{"compound": "amorphous In-Zn-O with In:Zn = 2:1", "system": "In atom (bonded to 5 O; 3.60 Å from the defect) at an O vacancy with one H 2.7 Å away (charge -1; as H on metal; the missing O was bonded to 3 In and 1 Zn; the metals nearest to the vacant site are In at 1.5 Å, In at 2.1 Å, Zn at 2.2 Å, In at 2.4 Å and In at 3.7 Å)", "method": "HSE06 on r2SCAN geometries", "remark": "such values missed their lab check, which had only other elements; a learned potential made the glass; it may ionize in a larger cell; metals trap two of the electrons, and in HSE06 such forms are almost never as stable as charge +1", "¹¹⁵In NMR quadrupolar coupling parameter C_Q [MHz]": 296}
{"compound": "the gas-phase oxidative addition NbHCp2 + NH3 → NbH2(NH2)Cp2", "method": "ωB97X-D3(BJ)", "activation entropy at 298 K and 1 bar relative to the separated reactants on the singlet surface [J/(mol K)]": -163.3, "zero-point energy of the singlet transition state relative to the separated reactants [kJ/mol]": 0.3}
{"compound": "hafnon (HfSiO4)", "system": "Y–vacancy defect pair (Y_Hf–V_O), charge 0, spin 1/2, about Cs symmetry, nucleus: Hf with 7 O at 2.06 to 2.24 Å, 3.14 Å from the atom with the most spin", "method": "r2SCAN on HSE06 geometries", "remark": "this charge is never the stable one; the isotropic part lacks core polarization", "¹⁷⁷Hf isotropic hyperfine parameter a_iso [MHz]": -6.94, "¹⁷⁷Hf dipolar HFC A_dip (A∥ = A_iso + 2A_dip) [MHz]": 1.92}
{"compound": "(2×1) dimer reconstruction of silicon (100) bearing one chemisorbed hydrogen atom on each dimer atom", "system": "reaction Si-H* + Si(OEt)4 → Si-OEt* + SiH(OEt)3 (ligand's swap with surface hydrogen), 1.18 nm² cell", "method": "rev-vdW-DF2//r2SCAN+rVV10", "remark": "not checked against measurements", "E(pre-reaction complex) − E(surface) − E(gas-phase reactant) [eV]": -0.61, "E_rxn (non-interacting reactants to non-interacting products) [eV]": 0.31, "energy of reaction ΔE_r at the most favourable site studied (reactants and products both separated) [eV]": 0.24, "ΔE_rxn from separated reactants to products still adsorbed on the surface [eV]": -0.17, "desorption energy of the gas-phase product [eV]": 0.48}